Simulation summary

## AlN (aluminum nitride), Ca-Ge pair (Ca(Al)–Ge(Al)), charge -1, spin 1/2, about C1 symmetry, nucleus: N with 3 Al at 1.88 to 1.90 Å and 1 Ge at 2.00 Å, 2.0 Å from the atom with the most spin
r2SCAN on HSE06 geometries results
remark: this charge is never the stable one
¹⁴N nuclear quadrupole coupling constant: 1.48 MHz
Voronoi spin population of the atom: 0.145 electrons

## h-BN (P63/mmc), Mg on B's site next to interstitial H, at the measured lattice, charge +1, spin 1/2, about C1 symmetry, nucleus: N with 3 B at 1.44 to 1.45 Å, 2.42 Å from the atom with the most spin
r2SCAN on HSE06 geometries results
¹⁴N nuclear quadrupole coupling constant: 0.32 MHz
Voronoi spin population of the atom: 0.043 electrons

## wurtzite GaN (P63mc), Fe on Ga's site next to Ge on Ga's site, charge +1, spin 5/2, about Cs symmetry, nucleus: N with 1 Ge at 1.88 Å, 2 Ga at 1.98 Å and 1 Fe at 2.01 Å, 2.01 Å from the atom with the most spin
r2SCAN on HSE06 geometries results
¹⁴N nuclear quadrupole coupling constant: 1.44 MHz
Voronoi spin population of the atom: 0.153 electrons